DFT results

Calculations on H2S adsorbed on a free monolayer of h-BN (coverage 0.74 per nm², intact) with r²SCAN+rVV10 (remark: not checked against measurements) yield an energy of adsorption, negative when adsorption is favorable of -0.17 eV.
With ωB97M-V//r²SCAN+rVV10, we obtain for GeH4/β-Si3N4(0001) with 6.0 NH2 and 6.0 NH per nm² (coverage 0.67 per nm², intact) (remark: not checked against measurements) an energy of adsorption, negative when adsorption is favorable of -0.26 eV.
Calculations on AlMe2Cl adsorbed on amorphous HfO2 with 6.7 OH per nm² (coverage 0.84 per nm², intact) with ωB97M-V//r²SCAN+rVV10 (remark: not checked against measurements; one small patch, and a learned potential made the glass; counts from the monomer, though the vapour can be largely dimers) yield an energy of adsorption, negative when adsorption is favorable of -2.12 eV.
With vdW-DF2, we obtain for H2S on TiN(111) terminated by a complete O layer in the following N positions, with H on one third of the O (coverage 1.08 per nm², intact) (remark: not checked against measurements; an idealized termination) an energy of adsorption, negative when adsorption is favorable of -0.42 eV.
Calculations on benzotriazole adsorbed on amorphous SiO2 with 4.1 OH per nm² (coverage 0.69 per nm², intact) with RPBE-D3//r²SCAN+rVV10 (remark: the same calculation in r2SCAN+rVV10 missed its lab check; one small patch, and a learned potential made the glass; the surface is metastable, as it has a lower form) yield an energy of adsorption, negative when adsorption is favorable of -1.33 eV.
Calculations on Mo((CH3)3CN)2(N(CH3)2)2 adsorbed on Mo(110) precovered with 14.3 Si per nm² (1.75 nm² cell) with RPBE//rev-vdW-DF2 (remark: the same calculation in rev-vdW-DF2 missed its lab check on clean surfaces; an adsorbed state may be short-lived) yield an Ead (negative = bound) of 0.73 eV and a weakening of adsorption relative to the clean surface (positive if weaker) of 1.16 eV.
Calculations on BBr3 adsorbed on bare Cu(111) (coverage 1.14 per nm², intact) with vdW-DF2 (remark: the same calculation in r2SCAN+rVV10 missed its lab check; at best metastable, as a reacted form is lower in r2SCAN+rVV10) yield an energy of adsorption, negative when adsorption is favorable of -0.19 eV.
With rev-vdW-DF2//r²SCAN+rVV10, we obtain for GeH4 on the pristine bixbyite In2O3 (111) surface (coverage 0.56 per nm², intact) (remark: not checked against measurements; at best metastable, as a reacted form is lower in r2SCAN+rVV10) an energy of adsorption, negative when adsorption is favorable of -0.33 eV.
With RPBE-D3//r²SCAN+rVV10, we obtain for atomic F adsorbed on AlN(0001), with OH on three in four of the top Al atoms and H2O on the rest (coverage 1.00 per nm²) (remark: not checked against measurements; the slab has an unscreened polarization field; the surface is metastable, as it has a lower form; a bond of the surface opens) an energy of adsorption, negative when adsorption is favorable of -1.68 eV and an adsorption energy using one-half the total energy of free F2 as the zero of -0.70 eV.
Calculations on Al(Me-amd)(CH3)2 adsorbed on Al/Sc-terminated Al3Sc(111) (Me-amd: N,N'-dimethylacetamidinate) with rev-vdW-DF2 (remark: this method missed its lab check) yield an Ead (negative = bound) of -1.32 eV and an E_f (vs. Al(s), CH4(g), NH3(g), H2(g)) of 3.27 eV.
Calculations on BH3 adsorbed on Rh(111) precovered with 7.0 Cl per nm² (1.01 nm² cell) with RPBE//rev-vdW-DF2 (remark: the same calculation in rev-vdW-DF2 missed its lab check on clean surfaces) yield an Ead (negative = bound) of -0.71 eV and a weakening of adsorption relative to the clean surface (positive if weaker) of 1.33 eV.
With r²SCAN+rVV10, we obtain for NH adsorbed on a free monolayer of MoS2 (coverage 0.72 per nm², intact) (remark: not checked against measurements) an energy of adsorption, negative when adsorption is favorable of -1.78 eV.
Calculations on (CH3)3CNH2 adsorbed on W(110) with RPBE//rev-vdW-DF2 (remark: the same calculation in rev-vdW-DF2 missed its lab check) yield an Ead (negative = bound) of -0.43 eV and an E_f [CH4(g)/NH3(g)/H2(g) reference] of 2.90 eV.
With vdW-DF2, we obtain for AsH3/Ir(111), clean surface (coverage 0.98 per nm², intact) (remark: the same calculation in r2SCAN+rVV10 missed its lab check; at best metastable, as a reacted form is lower in r2SCAN+rVV10) an energy of adsorption, negative when adsorption is favorable of -0.85 eV.
Calculations on H2S adsorbed on Si0.5Ge0.5(100)-(2×1), with one H on each dimer atom (coverage 0.82 per nm², intact) with ωB97M-V//r²SCAN+rVV10 (remark: not checked against measurements; one random arrangement of the alloy) yield an energy of adsorption, negative when adsorption is favorable of -0.27 eV.
With HSE06-D3//r²SCAN+rVV10, we obtain for N2 adsorbed on Si(100)-(2×1), with one NH2 and one H on each dimer, and every NH2 on the same side of the row (coverage 0.85 per nm², intact) (remark: not checked against measurements) an energy of adsorption, negative when adsorption is favorable of -0.13 eV.
Calculations on SiBr2 on Si-terminated Mo5Si3(110) with r²SCAN+rVV10//rev-vdW-DF2 (remark: the same calculation in rev-vdW-DF2 missed its lab check) yield an Ead (negative = bound) of -2.96 eV and an E_f [HBr(g)/SiH4(g)/H2(g) reference] of -2.90 eV.
Calculations on atomic N adsorbed on hydroxylated rutile SnO2(110), with 4.7 terminal OH and 4.7 bridging OH per nm² (coverage 0.78 per nm²) with rev-vdW-DF2//r²SCAN+rVV10 (remark: not checked against measurements; the gap nearly closes, so it's sensitive to the cell and method; a lower structure may have been missed; depends on the slab's thickness; at best metastable, as a reacted form is lower in r2SCAN+rVV10; a bond of the surface opens) yield an energy of adsorption, negative when adsorption is favorable of -1.67 eV and an adsorption energy using one-half the total energy of free N2 as the zero of 3.49 eV.
Calculations on SiMe3(OMe) adsorbed on bare RuO2(110) (coverage 0.85 per nm², intact) with vdW-DF2 (remark: the same calculation in r2SCAN+rVV10 missed its lab check; at best metastable, as a reacted form is lower in r2SCAN+rVV10) yield an energy of adsorption, negative when adsorption is favorable of -1.47 eV.
Calculations on CH3CHO adsorbed on Co(0001) with rev-vdW-DF2 (remark: this method missed its lab check) yield an Ead (negative = bound) of -0.97 eV and an E_f [CH4(g)/H2O(g)/H2(g) reference] of 1.58 eV.
With optB88-vdW//rev-vdW-DF2, we obtain for Si-terminated PtSi(011) slab (axes b < a < c) carrying adsorbed HF (remark: the same calculation in rev-vdW-DF2 missed its lab check) an Ead (negative = bound) of -0.26 eV.
With RPBE//rev-vdW-DF2, we obtain for AlH(CH3)F adsorbed on IrAl(110) exposing both Al and Ir atoms (remark: the same calculation in rev-vdW-DF2 missed its lab check; a bond is so stretched that an adsorbate may be little more than its pieces) an Ead (negative = bound) of -2.51 eV and an E_f (vs. Al(s), CH4(g), HF(g), H2(g)) of -2.71 eV.
With rev-vdW-DF2//r²SCAN+rVV10, we obtain for SiH2Cl2 on amorphous Al2O3 with 7.2 OH/nm² (coverage 0.90 per nm², intact) (remark: not checked against measurements; one small patch, and a learned potential made the glass; the surface is metastable, as it has a lower form; a bond of the surface opens) an energy of adsorption, negative when adsorption is favorable of -0.94 eV.
With rev-vdW-DF2, we obtain for SiCl2 adsorbed on Ru(0001) precovered with 15.7 Si per nm² (1.02 nm² cell) (remark: this method missed its lab check on clean surfaces; the layer is metastable) an Ead (negative = bound) of -2.14 eV and a weakening of adsorption relative to the clean surface (positive if weaker) of 1.22 eV.
With rev-vdW-DF2//r²SCAN+rVV10, we obtain for the HfCl4/wurtzite ZnO(10-10) adsorption system, fluorinated surface with 11.9 fluorine atoms/nm² (coverage 0.75 per nm², intact) (remark: not checked against measurements; the surface is metastable, as it has a lower form; at best metastable, as a reacted form is lower in r2SCAN+rVV10; a bond of the surface opens) an energy of adsorption, negative when adsorption is favorable of -1.54 eV.
With r²SCAN+rVV10//rev-vdW-DF2, we obtain for SiCl2I2 on Si-terminated RhSi(011) in the MnP structure, indexed with b < a < c (remark: the same calculation in rev-vdW-DF2 missed its lab check) an Ead (negative = bound) of -0.89 eV and a formation energy w.r.t. HCl(g) + SiH4(g) + HI(g) + H2(g) of -3.87 eV.
With RPBE-D3//r²SCAN+rVV10, we obtain for N2/Ge(100)-p(2×2), clean surface with buckled dimers (coverage 0.78 per nm², intact) (remark: the same calculation in r2SCAN+rVV10 missed its lab check) an energy of adsorption, negative when adsorption is favorable of -0.12 eV.
Calculations on tBuCOOH adsorbed on 4H-SiC(0001), with one OH on each top Si atom (coverage 1.02 per nm², intact) with HSE06-D3//r²SCAN+rVV10 (remark: not checked against measurements; an idealized termination) yield an energy of adsorption, negative when adsorption is favorable of -0.72 eV.
With RPBE//rev-vdW-DF2, we obtain for Co(CO)4 adsorbed on Si-terminated CoSi2(111) precovered with 16.1 Si per nm² (1.12 nm² cell) (remark: the same calculation in rev-vdW-DF2 missed its lab check on clean surfaces) an Ead (negative = bound) of -0.54 eV and a weakening of adsorption relative to the clean surface (positive if weaker) of 0.04 eV.
With RPBE//rev-vdW-DF2, we obtain for SiBr3CH3 adsorbed on Si-terminated tetragonal WSi2(112) (remark: the same calculation in rev-vdW-DF2 missed its lab check) an Ead (negative = bound) of 0.26 eV and a formation energy w.r.t. CH4(g) + SiH4(g) + HBr(g) + H2(g) of -1.61 eV.
With rev-vdW-DF2, we obtain for 3-hexyne adsorbed on bare θ-TaN(0001), ending in Ta (coverage 1.12 per nm², intact) (remark: the same calculation in r2SCAN+rVV10 missed its lab check; the surface is metastable, as it has a lower form) an energy of adsorption, negative when adsorption is favorable of -5.33 eV.